Simulation summary

Crystal	Space group	Case	Method	Remark	Result	measured
Li2Ge2O5	No. 37	-	HSE06	-	calculated least direct gap 5.50 eV; density 3.49 g/cm³; energy above competing phases -1 meV/atom	-
GeSeS	No. 24	(112) facet	r2SCAN	-	surface energy 0.39 J/m²	-
Mg4AuTi5O16	P1	-	r2SCAN	-	energy of formation -2.79 eV per atom	-
CaCu	No. 62	treated as non-magnetic	r²SCAN+rVV10	-	volume 23.2 Å³ per atom	-
BaSi2O5	Pnma	-	r²SCAN+rVV10	-	bulk modulus 60 GPa	-
Co7Al3	No. 12	(100) facet	r2SCAN	-	surface energy 2.42 J/m²	-
Sr5W3O14	Cc	-	HSE06	-	net moment 0.00 μB per atom	-
V2SnC MAX phase	P63/mmc	-	r2SCAN	-	density 7.14 g/cm³; energy above competing phases 39 meV/atom; cohesive energy 5.42 eV/atom; states at Fermi level 0.62 per eV per atom	-
6H-SiC	-	Y atom occupying a Si lattice site	the study of a defect (r²SCAN, against HSE06's band edges)	-	defect's formation energy in mid-gap, under the growth that favours it 4.55 eV	-
Lu15AlO16Se8	No. 8	(120) facet	r2SCAN	-	surface energy 0.74 J/m²	-
YPb2	No. 139	-	r2SCAN	-	density 9.67 g/cm³; energy above competing phases 214 meV/atom; cohesive energy 3.55 eV/atom; states at Fermi level 0.75 per eV per atom	-
RhAl31Bi16Sb16	No. 5	(11-1) facet	r²SCAN+rVV10	-	surface energy 0.66 J/m²	-
TiO2(B)	-	-	r²SCAN+rVV10	-	bulk modulus 203 GPa	TiO2 (rutile, P42/mnm): bulk modulus 216 GPa (298 K)
Co6Al19	No. 12	C interstitial	r2SCAN	-	binding energy of one added C atom -1.85 eV; volume that one added C atom takes up 2.2 Å³; change of the cell's net moment with one C atom added 0.00 μB	-
Y2Ni4Ga3	Cmce	(130) surface, no spin	r2SCAN	-	work function 3.76 eV	-
Ti2GeSi3	C2221	interstitial C	r2SCAN	-	binding energy of one added C atom -2.28 eV; volume that one added C atom takes up 10.1 Å³; change of the cell's net moment with one C atom added 0.00 μB	-
La3CuSnS7	P63	-	r2SCAN	-	density 4.81 g/cm³; energy above competing phases -34 meV/atom; cohesive energy 5.08 eV/atom	density 4.922 g/cm³ (hexagonal, calculated from X-ray cell)
Rh4Be3Si	No. 139	(001) facet	r2SCAN	-	surface energy 2.54 J/m²	-
TaAsO4	No. 52	-	HSE06 with spin-orbit coupling where it matters, over all directions	-	mean electron mass 1.10 electron masses	-
Ti2NbAl	Cmcm	(110) surface	r2SCAN	on (110), next to Ti	barrier to splitting adsorbed H2O in r2SCAN 0.29 eV; transition-state energy for splitting H2O in r2SCAN -0.749 eV	-
Ca3Pd4Bi8	No. 55	Zn interstitial	r²SCAN+rVV10	with one Pd atom pushed out of its site, with the framework broken	binding energy of one added Zn atom -0.78 eV	-
MgHf3N4	No. 221	-	PBEsol	-	density 11.47 g/cm³; energy above competing phases -17 meV/atom; states at Fermi level 0.15 per eV per atom	-
4H-SnS2	P63mc	-	r²SCAN+rVV10	-	calculated least direct gap 1.85 eV	SnS2 (CdI2 type, P-3m1): smallest direct gap 2.88 eV (single crystal, forbidden direct transitions, optical absorption)
wurtzite GaN	P63mc	no spin	r2SCAN	-	density 6.11 g/cm³; cohesive energy 4.47 eV/atom	GaN (P63mc): density 6.1 g/cm³ (298 K), cohesive energy 4.48 eV per atom (printed per chemical bond, four bonds per atom pair)
Lu24Cu7NbO48	No. 1	-	r²SCAN+U	-	energy of formation -3.21 eV per atom	-
Ni5ZrO4(BO3)2	No. 62	-	HSE06, on the structure from r²SCAN+U, of the electrons alone, at long wavelengths	-	refractive index in HSE06 1.996; birefringence in HSE06 0.052	-
YHf2N3	No. 164	(10-12) facet	RPBE	on (10−12), O next to Y, H to N and Y	barrier to splitting adsorbed H2O in RPBE 0.16 eV; transition-state energy for splitting H2O in RPBE -0.319 eV	-
orthorhombic perovskite NaTaO3	No. 62	-	r²SCAN, under hydrostatic pressure	-	bulk modulus under hydrostatic pressure 133 GPa	-
HfZr3N4	No. 166	-	PBEsol	-	density 9.02 g/cm³; energy above competing phases 15 meV/atom; states at Fermi level 0.31 per eV per atom	-
LiIn3As2S2	No. 115	(001) facet	r2SCAN	-	surface energy 0.44 J/m²	-
FeCo2	No. 123	-	r2SCAN	-	largest atomic moment 3.02 μB; magnetisation 2.29 T; size of the spin polarisation at Fermi level 63 %; lead of parallel spins over the best other order 278 meV per magnetic atom	-
Mg8Hg7PbSi16As32	No. 82	-	HSEsol	-	net moment 0.00 μB per atom	-